According to DD-r²SCAN, sulfur on the oxygen site in monoclinic zirconia (space group P2_1/c) (on the O site with 3 Zr neighbours at a mean 2.09 Å, net spin 0 μB at charge +6 and 1 μB at charge +5, in a metastable form at charge +6) (remark: it has rearranged away from the named sites; one charge is never the lowest (negative U); an unsure charge correction; such values missed their lab check) has a relaxation energy (charge +6, from the geometry of charge +5) of 3.16 eV and a relaxation energy (charge +5, from the geometry of charge +6) of 2.39 eV. At the HISS level, a complex of tellurium at a substitutional site and gold at a substitutional site in diamond cubic silicon (space group Fd-3m) (net spin 2 μB at charge +1 and 1 μB at charge 0) (remark: the spin is unsure; such values missed their lab check) shows a relaxation energy (charge +1, from the geometry of charge 0) of 0.18 eV, a Huang Rhys factor (charge +1, from the geometry of charge 0) of 12, an effective phonon energy (charge +1, along the +1/0 configuration coordinate) of 16 meV, a relaxation energy (charge 0, from the geometry of charge +1) of 0.17 eV, a Huang Rhys factor (charge 0, from the geometry of charge +1) of 11 and an effective phonon energy (charge 0, along the +1/0 configuration coordinate) of 15 meV. At the r²SCAN level, interstitial iridium in 4H-silicon carbide (net spin 1 μB at charge +2 and 0 μB at charge +1, in a metastable form at charge +1) (remark: one charge is never the lowest (negative U); a lower electronic state was found; such values missed their lab check) shows a relaxation energy (charge +2, from the geometry of charge +1) of 0.68 eV, a Huang Rhys factor (charge +2, from the geometry of charge +1) of 30, an effective phonon energy (charge +2, along the +2/+1 configuration coordinate) of 20 meV, a relaxation energy (charge +1, from the geometry of charge +2) of 0.61 eV, a Huang Rhys factor (charge +1, from the geometry of charge +2) of 23 and an effective phonon energy (charge +1, along the +2/+1 configuration coordinate) of 23 meV. At the DD-r²SCAN level, tin on the silicon site in disilicon dinitride oxide (space group Cmc2_1) (net spin 0 μB at charge 0 and 1 μB at charge -1) (remark: one charge is never the lowest (negative U); such values missed their lab check) shows a relaxation energy (charge 0, from the geometry of charge -1) of 1.93 eV and a relaxation energy (charge -1, from the geometry of charge 0) of 1.76 eV. According to DD-r²SCAN, manganese on the silicon site in zincblende GeSi (an ordered alloy, net spin 3 μB at charge 0 and 4 μB at charge -1) (remark: may be a broken-symmetry spin state; such values missed their lab check) has a relaxation energy (charge 0, from the geometry of charge -1) of 0.07 eV, a Huang Rhys factor (charge 0, from the geometry of charge -1) of 4.8, an effective phonon energy (charge 0, along the 0/-1 configuration coordinate) of 14 meV, a relaxation energy (charge -1, from the geometry of charge 0) of 0.08 eV, a Huang Rhys factor (charge -1, from the geometry of charge 0) of 5.4 and an effective phonon energy (charge -1, along the 0/-1 configuration coordinate) of 14 meV. According to HSE, a complex of interstitial hydrogen and zirconium on the hafnium site in monoclinic hafnium oxide (net spin 1 μB at charge 0 and 0 μB at charge -1, in a metastable form at charge -1) (remark: one charge is never the lowest (negative U); a lower electronic state was found; such values missed their lab check) has a relaxation energy (charge 0, from the geometry of charge -1) of 0.80 eV, a Huang Rhys factor (charge 0, from the geometry of charge -1) of 21, an effective phonon energy (charge 0, along the 0/-1 configuration coordinate) of 30 meV, a relaxation energy (charge -1, from the geometry of charge 0) of 0.63 eV, a Huang Rhys factor (charge -1, from the geometry of charge 0) of 15 and an effective phonon energy (charge -1, along the 0/-1 configuration coordinate) of 30 meV. According to DD-r²SCAN, rhenium on the silicon site in α-quartz silica (net spin 1 μB at charge +2 and 2 μB at charge +1) (remark: such values missed their lab check) has a relaxation energy (charge +2, from the geometry of charge +1) of 1.36 eV, a Huang Rhys factor (charge +2, from the geometry of charge +1) of 31, an effective phonon energy (charge +2, along the +2/+1 configuration coordinate) of 36 meV, a relaxation energy (charge +1, from the geometry of charge +2) of 1.40 eV, a Huang Rhys factor (charge +1, from the geometry of charge +2) of 29 and an effective phonon energy (charge +1, along the +2/+1 configuration coordinate) of 40 meV. At the r²SCAN level, a complex of interstitial hydrogen and boron on the silicon site in β-silicon nitride (space group P6_3/m) (net spin 1 μB at charge -1 and 0 μB at charge -2, in a metastable form at charge -1) (remark: it has rearranged away from the named sites; one charge is never the lowest (negative U); the pair isn't bound at some charges; such values missed their lab check) shows a relaxation energy (charge -1, from the geometry of charge -2) of 0.66 eV, a Huang Rhys factor (charge -1, from the geometry of charge -2) of 8.0, an effective phonon energy (charge -1, along the -1/-2 configuration coordinate) of 70 meV, a relaxation energy (charge -2, from the geometry of charge -1) of 0.88 eV, a Huang Rhys factor (charge -2, from the geometry of charge -1) of 10 and an effective phonon energy (charge -2, along the -1/-2 configuration coordinate) of 80 meV. At the r²SCAN level, Pt on Ga's site in β-Ga2O3 (space group C2/m) (on the Ga site with 6 O neighbours at a mean 2.00 Å, net spin 1 μB at charge 0 and 0 μB at charge -1) (remark: one charge would lose its carrier to a band; such values missed their lab check) shows a relaxation energy (charge 0, from the geometry of charge -1) of 1.43 eV, a Huang Rhys factor (charge 0, from the geometry of charge -1) of 34, an effective phonon energy (charge 0, along the 0/-1 configuration coordinate) of 37 meV and an effective phonon energy (charge -1, along the 0/-1 configuration coordinate) of 29 meV. At the HSE level, potassium on the gallium site in hexagonal gallium nitride (net spin 2 μB at charge 0 and 1 μB at charge -1) (remark: the spin is unsure; such values missed their lab check) shows a relaxation energy (charge 0, from the geometry of charge -1) of 0.58 eV, a Huang Rhys factor (charge 0, from the geometry of charge -1) of 16, an effective phonon energy (charge 0, along the 0/-1 configuration coordinate) of 30 meV, a relaxation energy (charge -1, from the geometry of charge 0) of 0.62 eV, a Huang Rhys factor (charge -1, from the geometry of charge 0) of 16 and an effective phonon energy (charge -1, along the 0/-1 configuration coordinate) of 32 meV. At the r²SCAN level, an oxygen interstitial in corundum (alumina) (net spin 0 μB at charge 0 and 1 μB at charge -1) (remark: one charge is never the lowest (negative U); from an extrapolated curve; such values missed their lab check) shows a relaxation energy (charge -1, from the geometry of charge 0) of 4.23 eV and a Huang Rhys factor (charge -1, from the geometry of charge 0) of 64. According to r²SCAN, ruthenium on the aluminum site in 2H-aluminum nitride (net spin 1 μB at charge +2 and 0 μB at charge +1) (remark: such values missed their lab check) has a relaxation energy (charge +2, from the geometry of charge +1) of 0.55 eV, a Huang Rhys factor (charge +2, from the geometry of charge +1) of 7.2, an effective phonon energy (charge +2, along the +2/+1 configuration coordinate) of 64 meV, a relaxation energy (charge +1, from the geometry of charge +2) of 0.57 eV, a Huang Rhys factor (charge +1, from the geometry of charge +2) of 7.5 and an effective phonon energy (charge +1, along the +2/+1 configuration coordinate) of 65 meV. At the HISS level, copper at a substitutional site in diamond-cubic germanium (space group Fd-3m) (net spin 1 μB at charge -2 and 0 μB at charge -3) (remark: such values missed their lab check) shows a relaxation energy (charge -2, from the geometry of charge -3) of 0.10 eV, a Huang Rhys factor (charge -2, from the geometry of charge -3) of 8.2, an effective phonon energy (charge -2, along the -2/-3 configuration coordinate) of 13 meV, a relaxation energy (charge -3, from the geometry of charge -2) of 0.11 eV, a Huang Rhys factor (charge -3, from the geometry of charge -2) of 8.8 and an effective phonon energy (charge -3, along the -2/-3 configuration coordinate) of 13 meV.